BEEF-vdW run on Ru₂V₅ [C2/m], (100) surface, 13.9 Å thick film finished: average DOS within approximately ±0.2 eV of the Fermi level = 0.956 states/eV per atom
PBEsol run on AgC₂K [P4/mmm] finished: B_0 = 34 GPa